Computed values

We ran DFT-HSE06 on the (110) facet of AgInBi intermetallic (F-43m, no. 216) (4.8-Å-thick slab) (remark: doubtful) and found that its density of states within about 0.2 eV of the Fermi energy is 0.507 states/eV per atom. When neutral In on the Sb site (next to 4 In) in ordered In₀.₇₅Al₀.₂₅As₀.₅Sb₀.₅ (Pmm2, no. 25) (32-atom simulation cell, with respect to the elemental phases) is calculated with PET-OMat-S (machine-learned potential), the E_form is 1.13 eV. We ran WC on the (111) facet of Ti₃Ga intermetallic (Pm-3m, no. 221) (11.5-Å-thick slab) (remark: doubtful: it includes the strain energy of another functional's geometry) and found that its surface formation energy is 2.14 J m-2. When the (100) facet of BaMnCoP₂ (barium manganese cobalt phosphide) (I-4m2, no. 119) (5.7-Å-thick slab) is calculated with DFT-PBEsol, the surface formation energy is 1.58 J m-2.